First-principles data

Calculations on Pd$_4$Cu$_3$Ge$_2$ (C2/m) with r2SCAN meta-GGA yield a hyperbolic bandwidth of 0.00 eV and an average interband contribution to Im(ε) in the 800–2500 nm range of 32.

Calculations on Mg7In4Sn (P-3m1) with r2SCAN meta-GGA yield a hyperbolic bandwidth of 0.00 eV and an average interband contribution to Im(ε) in the 800–2500 nm range of 46.

Calculations on CaYPtZn (Amm2) with r2SCAN meta-GGA yield a hyperbolic bandwidth of 0.00 eV and an average interband contribution to Im(ε) in the 800–2500 nm range of 48.

Calculations on La$_2$AuZn$_3$ (Pmm2) with r2SCAN meta-GGA yield a hyperbolic bandwidth of 0.00 eV and an average interband contribution to Im(ε) in the 800–2500 nm range of 43.

With r2SCAN meta-GGA, we obtain for LaNiGa$_2$ (Cmmm) a hyperbolic bandwidth of 0.00 eV and an average interband contribution to Im(ε) in the 800–2500 nm range of 28.

Calculations on LaRhSb (I4$_1$md) with r2SCAN+rVV10 yield a hyperbolic bandwidth of 0.00 eV and an average interband contribution to Im(ε) in the 800–2500 nm range of 23.

With r2SCAN meta-GGA, we obtain for ScIr$_4$B (P6/mmm) a hyperbolic bandwidth of 0.00 eV and an average interband contribution to Im(ε) in the 800–2500 nm range of 56.

With r2SCAN meta-GGA, we obtain for Th2CH2 (P-3m1) a hyperbolic bandwidth of 0.00 eV and an average interband contribution to Im(ε) in the 800–2500 nm range of 20.

With r2SCAN meta-GGA, we obtain for Ca$_3$CuAl$_3$Si$_2$ (P$\bar{6}$2m) a hyperbolic bandwidth of 0.00 eV and an average interband contribution to Im(ε) in the 800–2500 nm range of 26.

With r2SCAN meta-GGA, we obtain for Y$_5$Rh$_4$Cu (P4/mmm) a hyperbolic bandwidth of 0.00 eV and an average interband contribution to Im(ε) in the 800–2500 nm range of 36.

Calculations on Ba$_2$MgAg$_4$Ge$_3$ (P$\bar{4}$m2) with r2SCAN meta-GGA yield a hyperbolic bandwidth of 0.00 eV and an average interband contribution to Im(ε) in the 800–2500 nm range of 30.

Calculations on Ba$_3$YB$_{24}$ (P4/mmm) with r2SCAN meta-GGA yield a hyperbolic bandwidth of 0.33 eV and an average interband contribution to Im(ε) in the 800–2500 nm range of 4.7.

With r2SCAN meta-GGA, we obtain for CaRhZn$_2$Ga (Imm2) a hyperbolic bandwidth of 0.00 eV and an average interband contribution to Im(ε) in the 800–2500 nm range of 40.

Calculations on HfTi$_2$Pd$_2$ (I4/mmm) with r2SCAN meta-GGA yield a hyperbolic bandwidth of 0.00 eV and an average interband contribution to Im(ε) in the 800–2500 nm range of 48.

With r2SCAN meta-GGA, we obtain for La$_2$Pt$_9$Ga (Cmmm) a hyperbolic bandwidth of 0.00 eV and an average interband contribution to Im(ε) in the 800–2500 nm range of 47.

Calculations on AgCu$_3$S$_3$ (R$\bar{3}$) with r2SCAN meta-GGA yield a hyperbolic bandwidth of 0.23 eV and an average interband contribution to Im(ε) in the 800–2500 nm range of 12.

With r2SCAN meta-GGA, we obtain for CaLaPt$_2$P$_2$ (P$\bar{3}$m1) a hyperbolic bandwidth of 0.28 eV and an average interband contribution to Im(ε) in the 800–2500 nm range of 22.

Calculations on ScNi$_3$Zn$_9$ (C2/m) with r2SCAN meta-GGA yield a hyperbolic bandwidth of 0.00 eV and an average interband contribution to Im(ε) in the 800–2500 nm range of 49.

With r2SCAN meta-GGA, we obtain for NbAu (Cmme) a hyperbolic bandwidth of 0.00 eV and an average interband contribution to Im(ε) in the 800–2500 nm range of 36.

Calculations on AgS$_4$ (C2/m) with r2SCAN+rVV10 yield a hyperbolic bandwidth of 0.59 eV and an average interband contribution to Im(ε) in the 800–2500 nm range of 6.9.

With r2SCAN meta-GGA, we obtain for Mg$_5$In$_2$Ga (I4/mmm) a hyperbolic bandwidth of 0.00 eV and an average interband contribution to Im(ε) in the 800–2500 nm range of 63.

With r2SCAN meta-GGA, we obtain for Y$_6$S$_5$ (C2/m) a hyperbolic bandwidth of 0.00 eV and an average interband contribution to Im(ε) in the 800–2500 nm range of 41.

Calculations on Co$_2$PdPt (Cmmm) with r2SCAN meta-GGA yield a hyperbolic bandwidth of 0.00 eV and an average interband contribution to Im(ε) in the 800–2500 nm range of 39.

Calculations on Mg$_7$Zn (I4/mmm) with r2SCAN meta-GGA yield a hyperbolic bandwidth of 0.00 eV and an average interband contribution to Im(ε) in the 800–2500 nm range of 61.

With r2SCAN meta-GGA, we obtain for La$_4$RuIr (Cmmm) a hyperbolic bandwidth of 0.00 eV and an average interband contribution to Im(ε) in the 800–2500 nm range of 31.

Calculations on Hf$_5$O$_2$N$_5$ (Cm) with r2SCAN meta-GGA yield a hyperbolic bandwidth of 0.82 eV and an average interband contribution to Im(ε) in the 800–2500 nm range of 3.3.

With r2SCAN meta-GGA, we obtain for Ta2VB6 (P6/mmm) a hyperbolic bandwidth of 0.00 eV and an average interband contribution to Im(ε) in the 800–2500 nm range of 47.

Calculations on Sr$_3$Pd$_7$Pt$_2$ (R$\bar{3}$m) with r2SCAN meta-GGA yield a hyperbolic bandwidth of 0.00 eV and an average interband contribution to Im(ε) in the 800–2500 nm range of 38.

With r2SCAN meta-GGA, we obtain for MgPd4Pt2 (C2/m) a hyperbolic bandwidth of 0.00 eV and an average interband contribution to Im(ε) in the 800–2500 nm range of 74.

Calculations on Rh$_2$CuSb (I4/mmm) with r2SCAN meta-GGA yield a hyperbolic bandwidth of 0.00 eV and an average interband contribution to Im(ε) in the 800–2500 nm range of 16.

Calculations on LaTaRu$_2$ (P4/mmm) with r2SCAN meta-GGA yield a hyperbolic bandwidth of 0.00 eV and an average interband contribution to Im(ε) in the 800–2500 nm range of 38.

With r2SCAN meta-GGA, we obtain for Mg4In15Ga (P4/mmm) a hyperbolic bandwidth of 0.00 eV and an average interband contribution to Im(ε) in the 800–2500 nm range of 103.